Simulation summary

formula & space group & system & functional & remark & result \\
\hline
Sr$_{3}$YZn$_{4}$ & P4/mmm, tetragonal & (110) surface, film thickness 10.6 Å & r²SCAN & - & mean nearest-neighbor separation 3.074 angstrom; slab thickness between the outermost nuclei 8.696 angstrom; minimum distance between any two atoms 2.855 angstrom \\
BaRuZnP & - & (100) slab, about 8 Å thick, orientation given in the ordered crystal's axes, with nickel in place of the outermost ruthenium & GGA-PBEsol & - & mean nearest-neighbor separation 2.532 angstrom; separation of the outermost nuclei along the surface normal 6.207 angstrom; substituent–host NN distance in the slab 2.202 angstrom \\
AlN & P4$_{2}$/mnm, tetragonal & (110) surface, film thickness 5.6 Å & HSE & - & mean nearest-neighbor separation 1.775 angstrom; slab thickness between the outermost nuclei 3.584 angstrom; minimum distance between any two atoms 1.744 angstrom \\
W$_{2}$MoVO$_{8}$ & - & (010) slab, about 10 Å thick, orientation given in the ordered crystal's axes, with selenium in place of the outermost oxygen & GGA-PBEsol & doubtful & mean nearest-neighbor separation 2.009 angstrom; separation of the outermost nuclei along the surface normal 11.34 angstrom; substituent–host NN distance in the slab 2.519 angstrom \\
InSn3Se4 & P4/mmm & (110) surface, 8.9 Å film & r²SCAN & - & mean nearest-neighbor separation 2.864 angstrom; slab thickness between the outermost nuclei 5.869 angstrom; minimum distance between any two atoms 2.610 angstrom \\
double perovskite Ca$_{2}$CoTeO$_{6}$ & - & (010) surface, film thickness 11.2 Å & HSE & - & mean nearest-neighbor separation 1.951 angstrom; slab thickness between the outermost nuclei 10.32 angstrom; minimum distance between any two atoms 1.727 angstrom \\
ZrSeTe & P63mc & sheet, 1 layer & r²SCAN+D3(BJ) & - & mean nearest-neighbor separation 2.762 angstrom; separation of the outermost nuclei along the surface normal 3.317 angstrom; unit cell dimension a 3.899 angstrom \\
Au$_{5}$Ag$_{4}$Ge & P4/mmm, tetragonal & (101) surface, film thickness 11.4 Å & r²SCAN & - & mean nearest-neighbor separation 2.783 angstrom; slab thickness between the outermost nuclei 11.55 angstrom; minimum distance between any two atoms 2.707 angstrom \\